First-principles data

DFT-r2SCAN predicts that YScB4 (yttrium scandium boride) (No. 191) has an interband ε2 (3 eV) of 9.8 and an interband ε2 (5 eV) of 8.0.
DFT-r2SCAN predicts that C14 Ru2Y has an interband ε2 (0.5 eV) of 69, an interband ε2 (0.75 eV) of 66, an interband ε2 (1 eV) of 51, an interband ε2 (1.25 eV) of 44, an interband ε2 (1.5 eV) of 42 and an interband ε2 (2 eV) of 34.
DFT-r2SCAN gives BaRh3 intermetallic (No. 166) an interband ε2 (3 eV) of 13 and an interband ε2 (5 eV) of 6.8.
DFT-r2SCAN gives Ni2MnSi (nickel manganese silicide) (No. 225) an interband ε2 (0.5 eV) of 15, an interband ε2 (0.75 eV) of 10, an interband ε2 (1 eV) of 11, an interband ε2 (1.25 eV) of 8.2, an interband ε2 (1.5 eV) of 6.6 and an interband ε2 (2 eV) of 8.3.
DFT-r2SCAN predicts that Dy2Al3Ge4 (dysprosium aluminum germanide) (No. 64) has an interband ε2 (0.5 eV) of 46, an interband ε2 (0.75 eV) of 38, an interband ε2 (1 eV) of 42, an interband ε2 (1.25 eV) of 44, an interband ε2 (1.5 eV) of 43 and an interband ε2 (2 eV) of 35.
DFT-r2SCAN gives Pd8Bi2Sb (palladium bismuth antimonide) (No. 71) an interband ε2 (3 eV) of 11 and an interband ε2 (5 eV) of 6.8.
DFT-r2SCAN predicts that SrNiPtGe2 (strontium nickel platinum germanide) (No. 119) has an interband ε2 (3 eV) of 11 and an interband ε2 (5 eV) of 6.6.
DFT-r2SCAN predicts that CeCm4O10 (I4/mmm) has an interband ε2 (3 eV) of 2.6 and an interband ε2 (5 eV) of 3.1.
DFT-r2SCAN predicts that MgCu4Al8 intermetallic (No. 139) has an interband ε2 (0.5 eV) of 108, an interband ε2 (0.75 eV) of 109, an interband ε2 (1 eV) of 86, an interband ε2 (1.25 eV) of 70, an interband ε2 (1.5 eV) of 47 and an interband ε2 (2 eV) of 43.
DFT-r2SCAN gives VNi15Sn4 (P4/mmm) an interband ε2 (3 eV) of 11 and an interband ε2 (5 eV) of 7.4.
DFT-r2SCAN gives La3Rh2 (R-3c) an interband ε2 (0.5 eV) of 45, an interband ε2 (0.75 eV) of 30, an interband ε2 (1 eV) of 30, an interband ε2 (1.25 eV) of 30, an interband ε2 (1.5 eV) of 25 and an interband ε2 (2 eV) of 16.
DFT-r2SCAN gives Zr2Ir intermetallic (No. 62) an interband ε2 (3 eV) of 15 and an interband ε2 (5 eV) of 13.